compound & space group & theory & remark & result \\
\hline
GaMgSiN$_3$ & Cc & MACE-MPA-0 (machine-learned potential) & - & shear modulus (Hill average) 102.9 GPa; Young's modulus (Hill average) 254.8 GPa; Poisson's ratio (Hill average) 0.238; longitudinal speed of sound in a polycrystal 8.563 km/s; transverse speed of sound in a polycrystal 5.021 km/s; elastic Debye temperature 742.2 K \\
Fe$_{14}$MnSi & Cmmm & r2SCAN & doubtful: it includes the strain energy of another functional's geometry & energy of formation 0.01 eV per atom \\